Calculated properties

Task: estimate the r²SCAN result for ordered CdS0.2Te0.2Se0.6 [Pm].
Answer: D<sub>calc</sub> 5.420 g/cm3, mean nearest-neighbor separation 2.641 Å, unit-cell edge length a 7.544 Å, cell parameter along the b axis 4.370 Å, c-axis lattice parameter 17.99 Å and interaxial angle β in the conventional cell 97.90 deg

Q: What does PET-OMat-S (machine-learned potential) give for Co<sub>2</sub>Rh<sub>2</sub>Mo<sub>3</sub>Ta [Fmm2]?
A: The compression modulus is 239 GPa.

Task: estimate the PBEsol result for the (100) surface of Bi2Se3 [P21/m] (7.2 Å film).
Answer: CBM depth below vacuum 4.6 eV

Q: What does HISS give for a MoSi2-type AlAu<sub>2</sub>(1 0 1) slab (film 12.4 angstroms in thickness)?
A: The calculated band gap is 0.0 eV.
In experiments on bulk AlAu2 (phase not stated), the band gap is 0 eV (metallic, no gap).